Simulation summary

crystal	symmetry	functional	E_form [eV/atom]
TlTeS	#1	HSE06	-0.18